First-principles data

formula  symmetry  system  functional  remark  result
In17TcSe27  P1  -  r2SCAN+rVV10  the magnetic order is undecided  total magnetic moment per atom 0.00 μB per atom
Pb2GeO4  P42/mbc  -  G0W0 from r2SCAN (with r2SCAN's spin-orbit coupling added)  -  computed direct bandgap Eg,dir (G0W0 with SOC) 3.36 eV; lowest direct bandgap relative to the fundamental bandgap (one-shot GW with spin-orbit interaction) 0.03 eV
scheelite-type PrAsO4(001)  -  slab: large  the study of adsorption in HSE06+D4 (starting from r2SCAN's structures)  -  hydrogen adsorption energy E_ads at the HSE06-D4 level 0.903 eV
Li2TaNbO6  R3  Cl interstitial defect  the study of a defect in HSE06 (with r2SCAN's lattice and size correction)  -  HSE06 donor ionization energy 2.51 eV; defect acceptor ionization energy EA − EV calculated with HSE06 2.65 eV; HSE06 trap depth of the deepest defect level, relative to the nearest band edge 2.51 eV
Na2SnO3  C2/c  neutral O vacancy, O-rich  HSE06  -  defect formation energy 4.59 eV
RbLaS4  P4/nbm  -  r2SCAN+rVV10  -  total magnetic moment per atom 0.00 μB per atom
ZrFeSi(101)  Pnma  -  r2SCAN  -  γ_surf 2.25 J m-2
Y2NiRuO6(11-3)  P21/c  -  r2SCAN  -  ionization energy 4.63 eV
ZnIn2SnP4  I-42m  -  HSE06+D3  -  formation energy -0.26 eV/atom
MgAuCd2  I4/mmm  neutral Mg vacancy  r2SCAN  -  M_tot(with vacancy) − M_tot(pristine) 0.00 μB
LaAl2Si2  P-3m1  -  r2SCAN  -  average volume per atom 21.8 Å³ per atom
Ba2Zn6Ge3  P-62m  -  r2SCAN  -  mass per unit volume 6.22 g/cm3; decomposition energy (negative if stable) 39 meV atom⁻¹; cohesion energy 2.59 eV/atom; electronic density of states at the Fermi level N(EF) 0.23 per eV per atom